Computed values

Calculations on V3AsN (Cmcm, no. 63) with r2SCAN yield a reflectivity (450 nm) of 52 %, a reflectivity (550 nm) of 55 %, a reflectivity (633 nm) of 56 % and a reflectivity (650 nm) of 55 %. With HSE06, we obtain for the potassium copper chloride K2Cu2Cl7 (P-1, no. 2) a calculated minimum direct band gap of 0.84 eV. Calculations on YRhPd2Ga4 intermetallic (R-3m, no. 166) with r2SCAN yield a n(Y 4d) per atom summed over filled states of 2.0, an occupied Y 4d band center relative to the Fermi level of -2.22 eV, a n(Rh 4d) per atom summed over filled states of 8.4, an occupied Rh 4d band center relative to the Fermi level of -2.94 eV, a n(Pd 4d) per atom summed over filled states of 9.2 and an occupied Pd 4d band center relative to the Fermi level of -3.82 eV. With r2SCAN, we obtain for HfFeRh4Zn2 intermetallic (P4/mmm, no. 123) a plasma frequency of 3.40 eV, a square root of the mean-square Fermi velocity of 6.24 ×10⁵ m/s, a ρ0λ product of 27.2 ×10⁻¹⁶ Ω m², a minimum unscreened plasma frequency of 2.87 eV, a largest principal value of ωp of 3.64 eV and a resistivity scaling figure of merit ρλ for the best axis of 24.1 ×10⁻¹⁶ Ω m². With r2SCAN, we obtain for ScZrSnC (P-3m1) an average Bader charge of Sc of 1.64 e, an average Bader charge of Zr of 1.62 e, an average Bader charge of Sn of -1.03 e and an average Bader charge of C of -2.23 e. Calculations on V12Rh3Ga intermetallic (Pmmm, no. 47) with r2SCAN (remark: metallic, and in good metals electrons carry most of the heat) yield a Pugh's ductility index (B/G) of 2.07, a longitudinal sound velocity of 6.87 km s⁻¹, a transverse sound velocity of 3.72 km s⁻¹, an average speed of sound of 4.15 km s⁻¹, a θD of 521 K and a minimum lattice contribution to the thermal conductivity of 1.4 W/(m K). Calculations on La2RhZn7 (P-4m2) with r2SCAN yield an unscreened free-electron (Drude) plasma energy of 4.36 eV, a minimum Drude plasma frequency over polarization directions of 3.31 eV, a lowest plasmon energy of 12.44 eV, a localized surface plasmon resonance quality factor −ε1/ε2 at 633 nm of 0.67, a solar absorptance of an opaque sample of 32 % and a daylight transmittance of a 10 nm film of 31 %. With r2SCAN, we obtain for Au2HfGa intermetallic (I4/mmm, no. 139) a ρλ along the worst axis of 14.4 ×10⁻¹⁶ Ω m². With r2SCAN, we obtain for the barium magnesium tin telluride BaMgSnTe3 (P21/m, no. 11) a r2SCAN band gap without spin-orbit coupling of 1.79 eV. Calculations on MgPtO2 (Cmmm) with r2SCAN yield an ε2^inter(3 eV) of 1.2 and an ε2^inter(5 eV) of 1.9. Calculations on YTaCo intermetallic (P4/nmm, no. 129) with r2SCAN yield a volume-normalized absorption cross section of a small nanosphere in water (400–700 nm) of 11 μm²/μm³ and a volume-normalized absorption cross section of a small nanosphere in water (700–1350 nm) of 4.8 μm²/μm³. With r²SCAN+rVV10, we obtain for C12H12ClN3O5 (P-1, no. 2) a minimum carbon–chlorine bond distance d_min of 1.78 Å.